Calculated properties

Crystal  Symmetry  System  Theory  Softest optical mode frequency at q = 0 (negative if unstable) [cm^-1]  Average high-frequency dielectric constant  Orientationally averaged refractive index in the long-wavelength limit
rhombohedral K1 La1 Te2  R-3m  uniaxially strained by -2% along [1-100]  DFT-PBEsol  88.34  6.587  2.567